DFT results

With DFT (r2SCAN), we obtain for the recoil ejection of SiCl from the surface of chlorine-modified silicon (100) (starting surface: clean, p(2×2) asymmetric dimers, amount added: 5.1 atoms/nm²) (entire SiCl fragment knocked perpendicularly away from the surface, initially held by 3 Si–Si bonds with its Si atom 1.94 Å lower than the highest atom, lateral cell area 1.18 nm², 0 K) (remark: this method missed its lab check on differences between elements' cohesive energies) a frozen-atom removal energy (to take neutral SiCl far away with every atom frozen) of 6.15 eV.